DFT (r2SCAN) run on Co2Ti5 [C2/c, No. 15] finished: absorptive part of the interband relative permittivity at 3 eV = 24, absorptive part of the interband relative permittivity at 5 eV = 8.3
DFT (r2SCAN) run on Al12Ca [I4/mmm, No. 139] finished: absorptive part of the interband relative permittivity at 0.5 eV = 188, absorptive part of the interband relative permittivity at 0.75 eV = 122, absorptive part of the interband relative permittivity at 1 eV = 81, absorptive part of the interband relative permittivity at 1.25 eV = 73, absorptive part of the interband relative permittivity at 1.5 eV = 49, absorptive part of the interband relative permittivity at 2 eV = 29
DFT (r2SCAN) run on LaBi2RuO8 [Cmmm] finished: absorptive part of the interband relative permittivity at 0.5 eV = 11, absorptive part of the interband relative permittivity at 0.75 eV = 12, absorptive part of the interband relative permittivity at 1 eV = 6.5, absorptive part of the interband relative permittivity at 1.25 eV = 3.1, absorptive part of the interband relative permittivity at 1.5 eV = 2.0, absorptive part of the interband relative permittivity at 2 eV = 3.4
r2SCAN+rVV10 run on Bi3AuBa2 [Pmm2, No. 25] finished: absorptive part of the interband relative permittivity at 3 eV = 9.8, absorptive part of the interband relative permittivity at 5 eV = 6.8
DFT (r2SCAN) run on BiAg2Pd [F-43m, No. 216] finished: absorptive part of the interband relative permittivity at 3 eV = 15, absorptive part of the interband relative permittivity at 5 eV = 4.8
DFT (r2SCAN) run on RhPtTe2 [Amm2, No. 38] finished: absorptive part of the interband relative permittivity at 3 eV = 11, absorptive part of the interband relative permittivity at 5 eV = 6.7
DFT (r2SCAN) run on SnPtRh2 [P4/mmm, No. 123] finished: absorptive part of the interband relative permittivity at 3 eV = 18, absorptive part of the interband relative permittivity at 5 eV = 6.8
DFT (r2SCAN) run on In2CrTi3C2 [P3m1, No. 156] finished: absorptive part of the interband relative permittivity at 3 eV = 14, absorptive part of the interband relative permittivity at 5 eV = 11
DFT (r2SCAN) run on AlPd12Y4 [Im-3m, No. 229] finished: absorptive part of the interband relative permittivity at 0.5 eV = 18, absorptive part of the interband relative permittivity at 0.75 eV = 13, absorptive part of the interband relative permittivity at 1 eV = 26, absorptive part of the interband relative permittivity at 1.25 eV = 30, absorptive part of the interband relative permittivity at 1.5 eV = 37, absorptive part of the interband relative permittivity at 2 eV = 26
DFT (r2SCAN) run on Sn4IrCo [P4/mmm, No. 123] finished: absorptive part of the interband relative permittivity at 0.5 eV = 67, absorptive part of the interband relative permittivity at 0.75 eV = 32, absorptive part of the interband relative permittivity at 1 eV = 22, absorptive part of the interband relative permittivity at 1.25 eV = 17, absorptive part of the interband relative permittivity at 1.5 eV = 17, absorptive part of the interband relative permittivity at 2 eV = 18
DFT (r2SCAN) run on YbMgSn [P-62m] finished: absorptive part of the interband relative permittivity at 0.5 eV = 34, absorptive part of the interband relative permittivity at 0.75 eV = 24, absorptive part of the interband relative permittivity at 1 eV = 17, absorptive part of the interband relative permittivity at 1.25 eV = 10, absorptive part of the interband relative permittivity at 1.5 eV = 11, absorptive part of the interband relative permittivity at 2 eV = 33
r2SCAN+rVV10 run on Sn3TeSe2 [Immm, No. 71] finished: absorptive part of the interband relative permittivity at 3 eV = 17, absorptive part of the interband relative permittivity at 5 eV = 3.3
DFT (r2SCAN) run on LaSeS [P4/nmm, No. 129] finished: absorptive part of the interband relative permittivity at 3 eV = 2.0, absorptive part of the interband relative permittivity at 5 eV = 7.5
DFT (r2SCAN) run on CoVTi [Cmcm, No. 63] finished: absorptive part of the interband relative permittivity at 3 eV = 25, absorptive part of the interband relative permittivity at 5 eV = 9.4
DFT (r2SCAN) run on Mg2AcCa [Fm-3m, No. 225] finished: absorptive part of the interband relative permittivity at 0.5 eV = 47, absorptive part of the interband relative permittivity at 0.75 eV = 39, absorptive part of the interband relative permittivity at 1 eV = 26, absorptive part of the interband relative permittivity at 1.25 eV = 18, absorptive part of the interband relative permittivity at 1.5 eV = 15, absorptive part of the interband relative permittivity at 2 eV = 16
DFT (r2SCAN) run on SnCuIrMg [F-43m, No. 216] finished: absorptive part of the interband relative permittivity at 3 eV = 14, absorptive part of the interband relative permittivity at 5 eV = 8.3
DFT (r2SCAN) run on RhNbTi2 [P4/mmm, No. 123] finished: absorptive part of the interband relative permittivity at 3 eV = 21, absorptive part of the interband relative permittivity at 5 eV = 11
DFT (r2SCAN) run on Ag2Cu [P4/nmm, No. 129] finished: absorptive part of the interband relative permittivity at 0.5 eV = 16, absorptive part of the interband relative permittivity at 0.75 eV = 7.6, absorptive part of the interband relative permittivity at 1 eV = 6.1, absorptive part of the interband relative permittivity at 1.25 eV = 2.2, absorptive part of the interband relative permittivity at 1.5 eV = 1.1, absorptive part of the interband relative permittivity at 2 eV = 2.1
DFT (r2SCAN) run on Zn3YSi [I4mm, No. 107] finished: absorptive part of the interband relative permittivity at 0.5 eV = 43, absorptive part of the interband relative permittivity at 0.75 eV = 38, absorptive part of the interband relative permittivity at 1 eV = 28, absorptive part of the interband relative permittivity at 1.25 eV = 18, absorptive part of the interband relative permittivity at 1.5 eV = 19, absorptive part of the interband relative permittivity at 2 eV = 26
DFT (r2SCAN) run on In5RhNd [P4/mmm, No. 123] finished: absorptive part of the interband relative permittivity at 0.5 eV = 33, absorptive part of the interband relative permittivity at 0.75 eV = 31, absorptive part of the interband relative permittivity at 1 eV = 28, absorptive part of the interband relative permittivity at 1.25 eV = 24, absorptive part of the interband relative permittivity at 1.5 eV = 25, absorptive part of the interband relative permittivity at 2 eV = 25
DFT (r2SCAN) run on Nb [P63/mmc] finished: absorptive part of the interband relative permittivity at 0.5 eV = 65, absorptive part of the interband relative permittivity at 0.75 eV = 55, absorptive part of the interband relative permittivity at 1 eV = 60, absorptive part of the interband relative permittivity at 1.25 eV = 55, absorptive part of the interband relative permittivity at 1.5 eV = 51, absorptive part of the interband relative permittivity at 2 eV = 40
DFT (r2SCAN) run on CuSe2 (copper diselenide) [Pnnm, No. 58] finished: absorptive part of the interband relative permittivity at 3 eV = 9.0, absorptive part of the interband relative permittivity at 5 eV = 6.8
DFT (r2SCAN) run on Zn2Pt2Ti [Cmmm, No. 65] finished: absorptive part of the interband relative permittivity at 0.5 eV = 25, absorptive part of the interband relative permittivity at 0.75 eV = 37, absorptive part of the interband relative permittivity at 1 eV = 28, absorptive part of the interband relative permittivity at 1.25 eV = 27, absorptive part of the interband relative permittivity at 1.5 eV = 26, absorptive part of the interband relative permittivity at 2 eV = 15
DFT (r2SCAN) run on Pd3NiLa2Ge4 [P-4m2, No. 115] finished: absorptive part of the interband relative permittivity at 0.5 eV = 68, absorptive part of the interband relative permittivity at 0.75 eV = 41, absorptive part of the interband relative permittivity at 1 eV = 26, absorptive part of the interband relative permittivity at 1.25 eV = 21, absorptive part of the interband relative permittivity at 1.5 eV = 15, absorptive part of the interband relative permittivity at 2 eV = 13